[r2SCAN meta-GGA] ordered GaP₀.₇₅Sb₀.₂₅ in No. 121, neutral V_Sb, 32-atom supercell, referenced to the pure elements: formation energy = 3.25 eV
[r2SCAN meta-GGA] Cl1 N1 U1 in No. 129 (remark: doubtful: it includes the strain energy of another functional's geometry): ΔHf = -2.01 eV/atom
[HSE03] Hf3Si2 in P4/mbm, Ni substituting for Hf (4-fold site), 1 in 18: DOS within ~0.4 eV of EF = 0.531 states/eV per atom
[HSE06 hybrid DFT] RbKS in Pnma, Na substituting for Rb, 1 in 8: theoretical largest Eg near the Fermi energy = 3.205 eV, theoretical E_LUMO − E_HOMO = 3.205 eV
[DFT (PBEsol)] SrPtO3 in Cmcm: volume per atom = 12.3 Å³/atom
[r2SCAN+rVV10] zirconium silicide (Zr₂Si) in No. 140, Co_Zr, sublattice concentration 1/16: substitution energy = 2.56 eV
[r2SCAN meta-GGA] intermetallic Rh₄Co in No. 87, (110) surface plane, 12.5 Å thin film: work function = 4.51 eV
[mBEEF] ordered YSc₁.₅In₀.₅N₃ in No. 10, neutral Sc_Y, 24-atom supercell: theoretical largest Eg near the Fermi energy = 1.144 eV, theoretical E_LUMO − E_HOMO = 1.144 eV
[r2SCAN meta-GGA] BaCa2Zn2Ga2 in R-3m: DOS within ~0.4 eV of EF = 0.434 states/eV per atom
[PET-OMAD-S (machine-learned potential)] strontium mercury palladium antimonide (Sr₂HgPd₄Sb₃) in No. 115: volume per atom = 22.7 Å³/atom
[r2SCAN meta-GGA] SrCaPtAl in R3m, (11-20) surface, 6.5 Å film: ⟨dNN⟩ = 2.756 Å, distance between the top and bottom atomic planes of the slab = 4.525 Å, minimum interatomic distance = 2.362 Å
[DFT (PBEsol)] C1 O3 Sr1 in No. 11, (010) surface plane, 5.1 Å thin film: theoretical bandgap = 4.20 eV
[r2SCAN+SOC] C1 Hf1 N1 Zr1 in No. 119, (100) surface plane, 11.5 Å thin film (remark: doubtful): work function = 2.74 eV
[DFT (PBEsol)] La2ScPt2 in P4/mbm, Co substituting for Pt, 1 in 12: DOS within ~0.4 eV of EF = 1.004 states/eV per atom
[DFT (PBEsol)] Ge2 N1 Sc2 V2 in No. 139, Ga_Ge, sublattice concentration 1/10: DOS within ~0.4 eV of EF = 0.735 states/eV per atom
[r2SCAN meta-GGA] intermetallic MgNbCo₂, (110) film, thickness ~9 Å, Ir replacing the outermost Co atoms: work function = 4.23 eV